1. K7O2Cl3 (I4/mmm): r2SCAN+rVV10 hull distance 36 meV atom⁻¹, cohesion energy 3.06 eV per atom, D_calc 2.07 g/cc